When Ta2Nb4C3 [C2/m] (C2/m order with 39% unlike pairs) is calculated with DFT-LDA, the formation energy is -0.57 eV atom⁻¹.